DFT results

crystal & system & functional & remark & energy of the initial state with respect to the neutral dangling bond plus free HCl [eV] & TS energy referenced to the separated reactants, neutral dangling bond and gas-phase HCl [eV] \\
\hline
an In dangling bond (backed by two As and one O) near the interface of HfO2 on In-terminated InAs(001) & 0.3 Å into the InAs from interface 1, the upper cation-terminated (001) face of InAs against HfO2, total charge 0, reaction: In• + HCl → In-Cl + H & LC-ωPBE & one path at one site in one model; the released atom ends up bonded, not free; an end point may not be fully relaxed; not checked against measurements & 0.92 & 1.06 \\